{"formula": "Mg3Ir2P2", "sg": "Immm", "case": "(001) surface", "xc": "r²SCAN", "E_surf [J m⁻²]": 0.68}
{"formula": "BaHf2O6Pb(112) surface", "sg": "Imm2", "xc": "r²SCAN", "E_surf [J m⁻²]": 1.25}
{"formula": "O6SrTeZr(2-1-12) surface", "sg": "P312", "xc": "r²SCAN", "E_surf [J m⁻²]": 0.98}
{"formula": "In2Sb4SnZn(112) surface", "sg": "I-42m", "xc": "r²SCAN+rVV10", "remark": "may be polar", "E_surf [J m⁻²]": 0.70}
{"formula": "Cu2SnTh2(211) surface", "sg": "P4/mbm", "xc": "r²SCAN", "E_surf [J m⁻²]": 1.23}
{"formula": "AuCaSn(011) surface", "sg": "Imm2", "xc": "r²SCAN", "remark": "perhaps lowered by a distortion", "E_surf [J m⁻²]": 0.74}
{"formula": "CaNi4P2", "sg": "P42/mnm", "case": "(201) surface, no spin", "xc": "r²SCAN", "E_surf [J m⁻²]": 1.51}
{"formula": "InIrY4(331) surface", "sg": "F-43m", "xc": "r²SCAN", "E_surf [J m⁻²]": 1.17}
{"formula": "NbO6ScSr2(110) surface", "sg": "P2_1/c", "xc": "r²SCAN", "E_surf [J m⁻²]": 1.26}
{"formula": "Fe3Ge2Zr(100) surface", "sg": "Pmmn", "xc": "r²SCAN", "E_surf [J m⁻²]": 1.89}
{"formula": "IrMgO4(11-1) surface", "sg": "P2/c", "xc": "r²SCAN", "E_surf [J m⁻²]": 1.00}
{"formula": "CdGaSbTe(11-20) surface", "sg": "R3m", "xc": "r²SCAN+rVV10", "E_surf [J m⁻²]": 0.48}
{"formula": "Fe8Ga2Ge(010) surface", "sg": "C2/m", "xc": "r²SCAN", "E_surf [J m⁻²]": 1.89}
{"formula": "As4BeCdSn2(103) surface", "sg": "I-4", "xc": "r²SCAN", "E_surf [J m⁻²]": 0.71}
{"formula": "Be5Se2Te3(116) surface", "sg": "I-4m2", "xc": "r²SCAN+rVV10", "E_surf [J m⁻²]": 0.70}
{"formula": "GeH3Cl", "sg": "Cmc21", "case": "(201) surface", "xc": "r²SCAN+rVV10", "E_surf [J m⁻²]": 0.15}
{"formula": "Ca4N4Ti(110) surface", "sg": "P-1", "xc": "r²SCAN+rVV10", "E_surf [J m⁻²]": 1.31}
{"formula": "PrMgGa3", "sg": "Cmcm", "case": "(150) surface", "xc": "r²SCAN", "E_surf [J m⁻²]": 0.91}
{"formula": "PtSe(101) surface", "sg": "P4_2/mmc", "xc": "r²SCAN", "E_surf [J m⁻²]": 0.74}
{"formula": "AsGa3Se2Te(20-1) surface", "sg": "Cm", "xc": "r²SCAN+rVV10", "remark": "may be polar", "E_surf [J m⁻²]": 0.59}
{"formula": "Hf2Mn3Ta(10-10) surface", "sg": "P6_3/mmc", "xc": "r²SCAN", "E_surf [J m⁻²]": 2.08}
{"formula": "CaLaMgO6Ta(011) surface", "sg": "P2_1", "xc": "r²SCAN", "E_surf [J m⁻²]": 1.41}
{"formula": "La2OSc2(310) surface", "sg": "P4/mmm", "xc": "r²SCAN", "E_surf [J m⁻²]": 1.18}
{"formula": "chalcopyrite MgP2Sn(001) surface", "xc": "r²SCAN", "E_surf [J m⁻²]": 0.86}